{"formula": "ScGa3Al2N6", "sg": "P-4m2", "case": "neutral N vacancy (site 2 of 3), 48-atom cell, from the pure elements", "xc": "DFT (PBEsol)", "defect formation energy [eV]": 4.47}
{"formula": "Ca3Pd2", "sg": "R-3", "case": "neutral Pd-on-Ca antisite (14-fold site), 30-atom cell, Ca-rich", "xc": "BEEF-vdW", "remark": "doubtful: it includes the strain energy of another functional's geometry", "defect formation energy [eV]": 1.69}
{"formula": "Ba3Ta2TiO9", "sg": "P-3m1", "case": "neutral tantalum monovacancy (V_{Ta}), 45-atom cell, from the pure elements", "xc": "r2SCAN+SOC", "defect formation energy [eV]": 1.25}
{"formula": "IrPt", "sg": "P4/nmm", "case": "neutral iridium monovacancy (V_{Ir}), 32-atom cell, Pt-rich", "xc": "DFT (PBEsol)", "defect formation energy [eV]": 1.30}
{"formula": "Pt3SeS3Te2", "sg": "P3m1", "case": "neutral lithium at an interstitial site (Li_{i}), 36-atom cell, from the pure elements", "xc": "rVV10", "defect formation energy [eV]": -0.91}
{"formula": "YNiCu", "sg": "Pmma", "case": "neutral Y-on-Cu antisite, 24-atom cell, from the pure elements", "xc": "SevenNet-0 (machine-learned potential)", "remark": "doubtful: it relaxed to a cell whose proportions differ from the given one's by over 8%", "defect formation energy [eV]": 1.10}
{"formula": "Zr2CoZn", "sg": "P4/mmm", "case": "neutral cobalt monovacancy (V_{Co}), 32-atom cell, from the pure elements", "xc": "r2SCAN meta-GGA", "defect formation energy [eV]": 1.72}
{"formula": "TiNi6Zn", "sg": "P4/mmm", "case": "neutral Zn vacancy, 32-atom cell, from the pure elements", "xc": "TM", "remark": "doubtful: it includes the strain energy of another functional's geometry", "defect formation energy [eV]": 2.85}
{"formula": "AgCuSnTe3", "sg": "P21/m", "case": "neutral copper monovacancy (V_{Cu}), 24-atom cell, from the pure elements", "xc": "PET-OMat-S (machine-learned potential)", "defect formation energy [eV]": 0.28}
{"formula": "Mo2VSe6", "sg": "Cm", "case": "neutral selenium monovacancy (v_{Se}) (site 5 of 6), 27-atom cell, from the pure elements", "xc": "MACE-MPA-0 (machine-learned potential)", "remark": "doubtful: it includes the strain energy of another functional's geometry", "defect formation energy [eV]": 2.15}
{"formula": "Ta2IrAl3", "sg": "P63/mmc", "case": "neutral Ir-on-Ta antisite, 36-atom cell, from the pure elements", "xc": "r2SCAN+SOC", "remark": "doubtful: it includes the strain energy of another functional's geometry", "defect formation energy [eV]": 0.31}
{"formula": "TaNi14Ga", "sg": "P4/mmm", "case": "neutral nickel monovacancy (V_{Ni}) (site 3 of 5), 32-atom cell, from the pure elements", "xc": "r2SCAN+rVV10", "defect formation energy [eV]": 1.96}
{"formula": "Y2Pt2Pd4B", "sg": "I4/mmm", "case": "neutral boron monovacancy (V_{B}), 36-atom cell, from the pure elements", "xc": "PET-MAD-S 1.6 (machine-learned potential)", "defect formation energy [eV]": 0.56}
{"formula": "Zn8S4Se3Te", "sg": "P3m1", "case": "neutral S vacancy (site 3 of 4), 48-atom cell, from the pure elements", "xc": "r2SCAN+SOC", "remark": "doubtful: it includes the strain energy of another functional's geometry", "defect formation energy [eV]": 4.14}
{"formula": "Cs2LiMnH6", "sg": "P-3", "case": "neutral hydrogen interstitial (H_{i}), 30-atom cell, from the pure elements", "xc": "PET-OMat-S (machine-learned potential)", "defect formation energy [eV]": -0.10}
{"formula": "Cd3HgZn2Te6", "sg": "P1", "case": "neutral tellurium monovacancy (V_{Te}) (site 6 of 6), 36-atom cell, from the pure elements", "xc": "HSE06 hybrid DFT", "defect formation energy [eV]": 1.87}
{"formula": "Tl5Se2I", "sg": "I4/mcm", "case": "neutral selenium monovacancy (V_{Se}), 32-atom cell, from the pure elements", "xc": "PET-MAD-S 1.6 (machine-learned potential)", "defect formation energy [eV]": 2.45}
{"formula": "AgAu2InSb2", "sg": "P-4m2", "case": "neutral Au vacancy, 24-atom cell, from the pure elements", "xc": "r2SCAN meta-GGA", "defect formation energy [eV]": 0.42}
{"formula": "Sc3Cu6Ga5", "sg": "C2/m", "case": "neutral scandium interstitial (Sc_{i}), 28-atom cell, from the pure elements", "xc": "MACE-MPA-0 (machine-learned potential)", "defect formation energy [eV]": 0.88}
{"formula": "CrTi3C3N", "sg": "Cm", "case": "neutral nitrogen monovacancy (V_{N}), 32-atom cell, from the pure elements", "xc": "DFT (PBEsol)", "defect formation energy [eV]": 1.28}
{"formula": "TcF2Cl2", "sg": "Cmmm", "case": "neutral chlorine monovacancy (V_{Cl}), 30-atom cell, from the pure elements", "xc": "r2SCAN+SOC", "remark": "doubtful: it includes the strain energy of another functional's geometry", "defect formation energy [eV]": 2.64}
{"formula": "Au2Ag", "sg": "Pnma", "case": "neutral Au-on-Ag antisite, 24-atom cell, Au-rich", "xc": "mBEEF", "remark": "doubtful: it includes the strain energy of another functional's geometry", "defect formation energy [eV]": -0.03}
{"formula": "Ga3AlN2As2", "sg": "Pm", "case": "neutral aluminum-on-arsenic antisite (Al_{As}) (next to 1 Al and 3 Ga), 32-atom cell, from the pure elements", "xc": "r2SCAN+SOC", "remark": "doubtful: it includes the strain energy of another functional's geometry", "defect formation energy [eV]": 1.89}
{"formula": "K3NiO2", "sg": "P41212", "case": "neutral K vacancy (4-fold site), 24-atom cell, from the pure elements", "xc": "HSE06 hybrid DFT", "remark": "doubtful: it includes the strain energy of another functional's geometry", "defect formation energy [eV]": 1.37}
{"formula": "Sn3TeSe3", "sg": "P21/m", "case": "neutral selenium-on-tin antisite (Se_{Sn}) (next to 4 Se and 2 Te), 28-atom cell, from the pure elements", "xc": "HSE06 hybrid DFT", "remark": "doubtful: it includes the strain energy of another functional's geometry", "defect formation energy [eV]": 1.24}
{"formula": "Cu2HgO4", "sg": "I41/amd", "case": "neutral H interstitial, 28-atom cell, from the pure elements", "xc": "DFT (PBEsol)", "defect formation energy [eV]": -1.07}
{"formula": "Hf3Zr3TiN8", "sg": "R-3m", "case": "neutral Ti-on-Hf antisite, 30-atom cell, from the pure elements", "xc": "r2SCAN+SOC", "remark": "doubtful: it includes the strain energy of another functional's geometry", "defect formation energy [eV]": 0.48}
{"formula": "Mg14GaSn", "sg": "P-6m2", "case": "neutral Mg vacancy (next to 1 Ga, 10 Mg and 1 Sn), 32-atom cell, from the pure elements", "xc": "DFT-LDA", "remark": "doubtful: it includes the strain energy of another functional's geometry", "defect formation energy [eV]": 0.87}
{"formula": "Nb2Rh3Ni3", "sg": "Pmmm", "case": "neutral O interstitial, 32-atom cell, from the pure elements", "xc": "r2SCAN+rVV10", "defect formation energy [eV]": 2.75}
{"formula": "MgZnO2", "sg": "Pmc21", "case": "neutral hydrogen at an interstitial site (H_{i}), 32-atom cell, from the pure elements", "xc": "DFT (PBEsol)", "defect formation energy [eV]": 1.45}
{"formula": "Ca2Pd6Ge3", "sg": "P31m", "case": "neutral palladium-on-germanium antisite (Pd_{Ge}), 33-atom cell, from the pure elements", "xc": "HSE06 hybrid DFT", "remark": "doubtful: it includes the strain energy of another functional's geometry", "defect formation energy [eV]": 1.24}
{"formula": "MgHgZnSe3", "sg": "P3m1", "case": "neutral F interstitial, 24-atom cell, from the pure elements", "xc": "SevenNet-l3i5+D3(BJ) (machine-learned potential)", "defect formation energy [eV]": -3.18}